r2SCAN shifted to the HSE06 gap gives Al3 Cs2 F12 Tl1 (R-3m) a refractive index extrapolated to infinite wavelength of 1.52, an ε_inf of 2.31, a real part of the complex refractive index at 589 nm of 1.53, a Δn (long-wavelength limit) of 0.002, a Δn at 589 nm of 0.003 and a νd of 61.
r2SCAN+rVV10 shifted to the HSE06 gap gives Rb3Cr2PuSe6 (C2/m) a refractive index extrapolated to infinite wavelength of 2.51, an ε_inf of 6.32, a real part of the complex refractive index at 589 nm of 2.91, a Δn (long-wavelength limit) of 0.298, a Δn at 589 nm of 0.639 and a direct absorption edge (α = 1 μm⁻¹) of 1.85 eV.
r2SCAN shifted to the HSE06 gap predicts that KAgSeO4 (P31c) has a refractive index extrapolated to infinite wavelength of 1.68, an ε_inf of 2.82, a real part of the complex refractive index at 589 nm of 1.71, a Δn (long-wavelength limit) of 0.004, a Δn at 589 nm of 0.005 and a νd of 37.
r2SCAN shifted to the HSE06 gap gives Fe1 La2 N3 (Immm) a refractive index extrapolated to infinite wavelength of 3.39, an ε_inf of 11.5, a real part of the complex refractive index at 589 nm of 4.26, a Δn (long-wavelength limit) of 0.273, a Δn at 589 nm of 2.576 and a direct absorption edge (α = 1 μm⁻¹) of 1.21 eV.
r2SCAN shifted to the HSE06 gap predicts that Cs3Tl2PuO6 (C2/m) has a refractive index extrapolated to infinite wavelength of 2.11, an ε_inf of 4.47, a real part of the complex refractive index at 589 nm of 2.22, a Δn (long-wavelength limit) of 0.100, a Δn at 589 nm of 0.128 and a νd of 12.
r2SCAN shifted to the HSE06 gap predicts that Cu2TiF8 (C2/m) has a refractive index extrapolated to infinite wavelength of 1.62, an ε_inf of 2.61, a real part of the complex refractive index at 589 nm of 1.64, a Δn (long-wavelength limit) of 0.034, a Δn at 589 nm of 0.025 and a νd of 36.
r2SCAN shifted to the HSE06 gap predicts that Ba1 Mo2 O8 Rb2 (R-3m) has a refractive index extrapolated to infinite wavelength of 1.83, an ε_inf of 3.36, a real part of the complex refractive index at 589 nm of 1.87, a Δn (long-wavelength limit) of 0.007, a Δn at 589 nm of 0.009 and a νd of 36.
r2SCAN+U shifted to the HSE06 gap predicts that Mn1 O6 Sr2 W1 (C2/m) has a refractive index extrapolated to infinite wavelength of 2.11, an ε_inf of 4.46, a real part of the complex refractive index at 589 nm of 2.19, a Δn (long-wavelength limit) of 0.018, a Δn at 589 nm of 0.023 and a νd of 17.